r2SCAN+rVV10 predicts that a film of Pm-3m TiRu(100) on I41/amd HfSiO4(110) has a smallest cross-interface atomic separation of 1.97 Å and an interface dipole potential step ΔV of 0.01 eV.
r2SCAN+rVV10 gives Amm2 BaTiO3(100) on P42/nmc HgI2(001) a smallest cross-interface atomic separation of 3.14 Å.
r2SCAN+rVV10 gives R-3m Bi(01-12) on P3221 SiO2(01-11) a smallest cross-interface atomic separation of 2.15 Å and an interface dipole potential step ΔV of -1.04 eV.
r2SCAN+rVV10 gives C2/m CuAl(11-2) on I-42d CuInS2(101) a smallest cross-interface atomic separation of 2.25 Å and an interface dipole potential step ΔV of -0.50 eV.
r2SCAN+rVV10 predicts that a film of Pm-3m YbHg(110) on R-3m Sb2Te2Se(0001) has a smallest cross-interface atomic separation of 2.97 Å and an interface dipole potential step ΔV of -0.59 eV.
r2SCAN+rVV10 predicts that a film of P-3m1 Co2AlSi2(0001) on Fd-3m Si(111) has a smallest cross-interface atomic separation of 2.28 Å.
r2SCAN+rVV10 gives a film of P63/mmc Tm(0001) on P63/mmc K3Bi(0001) a smallest cross-interface atomic separation of 3.35 Å and an interface dipole potential step ΔV of 1.90 eV.
r2SCAN+rVV10 predicts that a film of P4/nmm BaZrN2(001) on Fd-3m Si(100) has a smallest cross-interface atomic separation of 1.71 Å and an interface dipole potential step ΔV of -2.67 eV.